{"formula": "NaSm₃GeS₇", "sg": "P6₃", "xc": "r²SCAN", "phonon cut-off frequency ν_max [cm-1]": 438, "ωLO,max at Γ [cm-1]": 438, "mean phonon frequency [cm-1]": 203, "Debye temperature from the first moment of the phonon density of states [K]": 389, "widest gap in the phonon density of states [cm-1]": 54, "zero-point energy [meV/atom]": 37.7}
{"formula": "BaMn(CO3)F2", "sg": "P63/m", "xc": "r2SCAN+U", "phonon cut-off frequency ν_max [cm-1]": 1537, "ωLO,max at Γ [cm-1]": 1536, "mean phonon frequency [cm-1]": 409, "Debye temperature from the first moment of the phonon density of states [K]": 785, "widest gap in the phonon density of states [cm-1]": 361, "zero-point energy [meV/atom]": 76.1}